DFT results

crystal	case	functional	remark	initial-state O 1s core-level shift (CLS) from the mean O binding energy in the defect-free film [eV]	ΔE_B(O 1s, initial state) with respect to the same site in the defect-free cell [eV]
amorphous InZnO_x (In/Zn = 2/1)	O atom (neighbours Zn at 2.16 Å (which has 5 O), In at 2.27 Å (6 O), In at 2.28 Å (5 O), In at 2.28 Å (5 O), In at 2.34 Å (5 O); 2.38 Å from the defect) at an O vacancy holding one H (charge +1; as H on metal; the missing O was bonded to 3 In; nearest metals In at 2.0 Å, In at 2.3 Å, In at 2.4 Å, In at 3.1 Å and In at 3.2 Å)	r²SCAN	not checked against measurements; a learned potential made the glass; the structure isn't a minimum in HSE06; without the cell's charged background, about 0.2 eV higher per unit of positive charge; with the core hole its sign may differ	0.46	0.39
amorphous InZnO_x (In/Zn = 1/2)	O atom (bonded to 1 In and 3 Zn; 2.73 Å from the defect) at an O vacancy holding one H (charge -1; as H on metal; the missing O was bonded to 2 In and 2 Zn; nearest metals Zn at 1.9 Å, In at 2.1 Å, In at 2.3 Å, Zn at 2.7 Å and Zn at 3.2 Å)	r²SCAN	not checked against measurements; a learned potential made the glass; it may ionize in a larger cell; metals trap two of the electrons, and in HSE06 such forms are almost never as stable as charge +1; without the cell's charged background, about 0.2 eV higher per unit of positive charge; with the core hole its sign may differ	0.22	0.26
amorphous In-Ga oxide (In:Ga = 2:1)	O atom (bonded to 2 In and 2 Ga; 3.65 Å from the defect) at an O vacancy with one H 2.8 Å away (charge -1; as H on metal; the missing O was bonded to 2 In and 2 Ga; the metals nearest to the vacant site are In at 1.8 Å, Ga at 1.9 Å, In at 2.2 Å, Ga at 2.5 Å and Ga at 3.6 Å)	r²SCAN	not checked against measurements; a learned potential made the glass; metals trap two of the electrons, and in HSE06 such forms are almost never as stable as charge +1; includes a lasting rearrangement of the glass; without the cell's charged background, about 0.2 eV higher per unit of positive charge; with the core hole its sign may differ	0.37	-0.23
amorphous In-Ga-Zn oxide (In:Ga:Zn = 2:1:1)	O atom (bonded to 2 In and 1 Ga; 3.18 Å from the defect) at an O vacancy with one H 3.7 Å away (charge -1; as H on metal; the missing O was bonded to 1 In, 1 Ga and 1 Zn; the metals nearest to the vacant site are In at 2.2 Å, In at 2.6 Å, Ga at 3.3 Å, Zn at 3.6 Å and Ga at 3.8 Å)	r²SCAN	not checked against measurements; a learned potential made the glass; it may ionize in a larger cell; metals trap two of the electrons, and in HSE06 such forms are almost never as stable as charge +1; includes a lasting rearrangement of the glass; without the cell's charged background, about 0.2 eV higher per unit of positive charge; with the core hole its sign may differ	-0.34	-0.10